First-principles data

non-crystalline Ga-Zn oxide of metal composition Ga:Zn = 1:1, O atom (bonded to 2 Ga and 2 Zn; 3.11 Å from the defect) at interstitial H (charge -1; as a hydroxyl; nearest metals Zn at 2.2 Å, Zn at 2.4 Å, Ga at 2.5 Å, Ga at 3.0 Å and Ga at 3.0 Å); LAK on r²SCAN geometries (remark: such values missed their lab check; a learned potential made the glass; metals trap two of the electrons; includes a lasting rearrangement of the glass; the sign means little, as η is near 1); ¹⁷O C_Q -2.77 MHz
non-crystalline Ga-Zn oxide of metal composition Ga:Zn = 1:2, O atom (bonded to 3 Zn; 3.89 Å from the defect) at interstitial H (charge -1; as H on metal; nearest metals Zn at 1.6 Å, Zn at 1.7 Å, Zn at 2.0 Å, Zn at 2.7 Å and Zn at 3.4 Å); LAK on r²SCAN geometries (remark: such values missed their lab check; a learned potential made the glass; usually not the lowest form at this charge; the sign means little, as η is near 1); ¹⁷O C_Q 3.69 MHz
a-In–Ga–Zn–O with cation ratio In:Ga:Zn = 3:2:1, O atom (bonded to 1 In and 3 Zn; to 1 In and 2 Zn without the defect; 3.93 Å from the defect) at interstitial H (charge -1; as H on metal; nearest metals In at 1.8 Å, Ga at 2.0 Å, Zn at 2.0 Å, Ga at 2.8 Å and Ga at 3.1 Å); LAK on r²SCAN geometries (remark: such values missed their lab check; a learned potential made the glass; usually not the lowest form at this charge); ¹⁷O C_Q 2.28 MHz
amorphous InGaZnO4 (cooled at 270 K/ps), O atom (bonded to 1 In and 2 Ga; 3.33 Å from the defect) at an O vacancy with one H 4.6 Å away (charge +1; as H on metal; the missing O was bonded to 1 In and 3 Zn; the metals nearest to the vacant site are Zn at 1.9 Å, Zn at 2.3 Å, In at 2.6 Å, Zn at 2.9 Å and Ga at 3.2 Å); HSE06 on r²SCAN geometries (remark: such values missed their lab check; a learned potential made the glass; includes a lasting rearrangement of the glass); ¹⁷O C_Q 5.13 MHz
a-In–Ga–Zn–O with cation ratio In:Ga:Zn = 1:2:1, O atom (bonded to 2 Ga and 1 Zn at 1.84 to 1.93 Å), quenched structure 5, no defects; r2SCAN meta-GGA (remark: such values missed their lab check; a learned potential made the glass); ¹⁷O C_Q 6.20 MHz; ηQ 0.49
non-crystalline In-Ga oxide of metal composition In:Ga = 3:1, O atom (bonded to 4 In; 2.47 Å from the defect) at an O vacancy with one H 2.3 Å away (charge -1; as H on metal; the missing O was bonded to 3 In; the metals nearest to the vacant site are In at 1.3 Å, In at 2.0 Å, In at 2.5 Å, In at 3.7 Å and In at 3.8 Å); HSE06 on r²SCAN geometries (remark: such values missed their lab check; a learned potential made the glass; the structure isn't a minimum in HSE06; it may ionize in a larger cell; metals trap two of the electrons, and in HSE06 such forms are almost never as stable as charge +1); ¹⁷O C_Q 2.66 MHz
a-In–Ga–Zn–O with cation ratio In:Ga:Zn = 3:1:2, O atom (bonded to 2 In, 1 Ga and 1 Zn; 3.23 Å from the defect) at an O vacancy holding one H (charge -1; as H on metal; the missing O was bonded to 3 In; nearest metals In at 1.9 Å, In at 2.2 Å, In at 2.2 Å, Zn at 3.5 Å and Zn at 3.5 Å); LAK on r²SCAN geometries (remark: such values missed their lab check; a learned potential made the glass; it may ionize in a larger cell; metals trap two of the electrons, and in HSE06 such forms are almost never as stable as charge +1; includes a lasting rearrangement of the glass); ¹⁷O C_Q -2.10 MHz
a-In–Ga–Zn–O with cation ratio In:Ga:Zn = 3:1:1, O atom (bonded to 3 In and 1 Zn; 2.95 Å from the defect) at an O vacancy holding one H (charge -1; as H on metal; the missing O was bonded to 2 In, 1 Ga and 1 Zn; nearest metals Zn at 2.0 Å, Ga at 2.1 Å, In at 2.3 Å, In at 2.5 Å and In at 3.2 Å); LAK on r²SCAN geometries (remark: such values missed their lab check; a learned potential made the glass; it may ionize in a larger cell; metals trap two of the electrons, and in HSE06 such forms are almost never as stable as charge +1; the sign means little, as η is near 1); ¹⁷O C_Q -1.91 MHz